{"compound": "NbSe₂", "space_group": "P6₃/mmc", "system": "2D slab, layer count 4", "method": "DFT (LDA)", "remark": "doubtful", "work function Φ [eV]": 5.83}
{"compound": "GeTiO₄", "space_group": "Cmmm", "system": "Liᵢ⁰ defect, pure-element reservoirs, 24-atom supercell", "method": "MACE-MPA-0 (machine-learned potential)", "defect formation energy [eV]": -1.38}
{"compound": "epsilon-Cu3Sn", "space_group": "Pmmn", "system": "(100) surface, 8.5 Å film", "method": "DFT-r2SCAN", "mean nearest-neighbour (NN) spacing [Å]": 2.601, "slab thickness between the outermost nuclei [Å]": 6.836, "minimum atomic pair distance r_min [Å]": 2.552}
{"compound": "ordered Ge₀.₅Si₂.₅N₄", "space_group": "Pm", "system": "V_N⁰ defect (site 1 of 8), 28 atoms per supercell", "method": "DFT-PBE", "mean outward NN displacement Δr around the defect [Å]": -0.098, "maximum host-atom displacement Δr_max [Å]": 0.440}
{"compound": "ordered Sn₀.₅Ge₀.₅O₂ (001)", "space_group": "P2₁/c", "system": "5.1 Å slab", "method": "DFT-PBEsol", "electron affinity (EA) [eV]": 6.33}
{"compound": "tetragonal LaVO₄ (110)", "space_group": "I4₁/amd", "system": "5.3 Å slab", "method": "DFT-HSE06", "ionization potential [eV]": 8.16}
{"compound": "Os₄Cd₃Si₃", "space_group": "C2/m", "method": "DFT-r2SCAN", "lattice constant a [Å]": 14.30, "lattice parameter b [Å]": 3.008, "c [Å]": 7.223}
{"compound": "ordered Si₀.₅Ge₀.₂₅Sn₀.₂₅", "space_group": "P4̄m2", "system": "V_Si⁰ defect, (001) biaxial strain ε = +2%, 32-atom cell, relative to the pure elements", "method": "DFT-PBEsol", "defect formation energy [eV]": 1.97}
{"compound": "HfSnO₄ (010)", "space_group": "Cmmm", "system": "13.6 Å slab", "method": "DFT (LDA)", "remark": "doubtful: it includes the strain energy of another functional's geometry", "surface energy [J/m^2]": 1.45}
{"compound": "InBi (001)", "space_group": "P4/nmm", "system": "9.7 Å slab", "method": "DFT-PBEsol", "surface energy [J/m^2]": 0.29}
{"compound": "wurtzite-derived β-CuGaO₂ (100)", "system": "10.7 Å slab", "method": "DFT-PBEsol", "surface energy [J/m^2]": 0.79}
{"compound": "Cu₂BiSb", "space_group": "P6̄m2", "system": "ε_biaxial = -2%, strain plane (0001)", "method": "DFT-PBE", "lattice constant a [Å]": 4.224, "c [Å]": 5.316}
{"compound": "rock-salt BaTe", "space_group": "Fm-3m", "system": "(110) surface, 12.5 Å film", "method": "r2SCAN+rVV10", "remark": "doubtful: it includes the strain energy of another functional's geometry", "surface energy [J/m^2]": 0.66}
{"compound": "ordered HgSe₀.₅Te₀.₅", "space_group": "R3m", "system": "V_Te⁰ defect, pure-element reservoirs, 28-atom supercell", "method": "rSCAN", "remark": "doubtful: it includes the strain energy of another functional's geometry", "defect formation energy [eV]": 1.15}
{"compound": "HfPtS₂Te₂", "space_group": "Pm", "system": "2D slab, layer count 1", "method": "rev-vdW-DF2", "remark": "doubtful", "work function Φ [eV]": 5.43}
{"compound": "TaTi₃Si₃Ge", "space_group": "Pmm2", "system": "Ga_Ge defect, 1-in-4 replacement", "method": "DFT-r2SCAN", "lattice constant a [Å]": 3.596, "lattice parameter b [Å]": 4.454, "c [Å]": 7.550, "mean distance between the dopant and its 12 nearest neighbours [Å]": 2.780, "atomic volume change ΔΩ/Ω_0 [%]": -0.195}
{"compound": "chalcopyrite AgGaS2", "space_group": "I-42d", "system": "(110) surface, 7.9 Å film", "method": "AM05", "remark": "doubtful: it includes the strain energy of another functional's geometry", "surface energy [J/m^2]": 0.37}
{"compound": "diamond-cubic Ge", "space_group": "Fd-3m", "system": "(111) surface, 6.7 Å film, hydrogen-capped", "method": "DFT-r2SCAN", "ionization potential [eV]": 4.81}
{"compound": "HfNb₃C₄", "space_group": "R3̄m", "method": "DFT-r2SCAN", "mean density of states in a window of roughly ±0.4 eV centred on E_F [states/eV per atom]": 0.315}
{"compound": "Mg₂SnCdSe₄", "space_group": "P4/mmm", "system": "Cl_Se defect (next to 4 Cd and 2 Mg), 6.25% Cl substitution", "method": "DFT-PBEsol", "mean density of states in a window of roughly ±0.4 eV centred on E_F [states/eV per atom]": 0.111}
{"compound": "ZrWSe₂Te₂", "space_group": "P3m1", "system": "Sb_Zr defect, 1-in-4 replacement", "method": "rev-vdW-DF2", "lattice constant a [Å]": 3.551, "c [Å]": 13.82, "mean distance between the dopant and its 6 nearest neighbours [Å]": 2.972, "atomic volume change ΔΩ/Ω_0 [%]": 0.504}
{"compound": "Si₁₁PC₄", "space_group": "Imm2", "method": "AM05", "mean density of states in a window of roughly ±0.4 eV centred on E_F [states/eV per atom]": 0.160}
{"compound": "WMoSi4", "space_group": "C2/m", "system": "(100) surface, 11.7 Å film", "method": "DFT-PBEsol", "mean nearest-neighbour (NN) spacing [Å]": 2.548, "slab thickness between the outermost nuclei [Å]": 10.23, "minimum atomic pair distance r_min [Å]": 2.509}
{"compound": "In4GaAlN6", "space_group": "P3m1", "system": "neutral N vacancy (site 6 of 6), 36-atom cell", "method": "DFT-PBE", "remark": "doubtful", "cell spin magnetic moment [μB]": 0.000, "largest atomic spin magnetic moment [μB]": 0.000}
{"compound": "ordered ZnS₀.₅Te₀.₅", "space_group": "R3m", "system": "V_Te⁰ defect, pure-element reservoirs, 28-atom supercell", "method": "SCAN", "remark": "doubtful: it includes the strain energy of another functional's geometry", "defect formation energy [eV]": 2.02}
{"compound": "ordered SnSe₁.₂₅S₀.₇₅", "space_group": "Cm", "system": "2D slab, layer count 1", "method": "r2SCAN+D3(BJ)-ATM", "remark": "doubtful", "electron affinity (EA) [eV]": 5.25}
{"compound": "PbSnSTe", "space_group": "R3m", "system": "V_Te⁰ defect, pure-element reservoirs, 28-atom supercell", "method": "DFT-r2SCAN", "defect formation energy [eV]": 2.06}
{"compound": "alpha-Si3N4", "space_group": "P31c", "system": "Sb substituting for Si (site 2 of 2), 1 in 12", "method": "SevenNet-l3i5 (machine-learned potential)", "ΔE_sub [eV]": 5.67}
{"compound": "PtNiSi₂", "space_group": "P4mm", "system": "Co_Pt defect, 1-in-8 replacement", "method": "DFT-PBEsol", "mean density of states in a window of roughly ±0.4 eV centred on E_F [states/eV per atom]": 0.247}
{"compound": "CrFe₂ (101̄0)", "space_group": "P3̄m1", "system": "13.7 Å slab", "method": "DFT-r2SCAN", "remark": "doubtful", "net magnetization [Bohr magnetons per atom]": 1.35}
{"compound": "FeSbO₄", "space_group": "Cmmm", "method": "HSEsol", "calculated widest band gap in the vicinity of the Fermi level [eV]": 3.074, "calculated HOMO-LUMO gap [eV]": 3.074, "largest atomic spin magnetic moment [μB]": 4.250}
{"compound": "Sc2InAlN4", "space_group": "C2/m", "method": "PET-MAD-S 1.6 (machine-learned potential)", "minimum optical phonon frequency ω_min at the Γ point (imaginary modes negative) [cm⁻¹]": 167.8}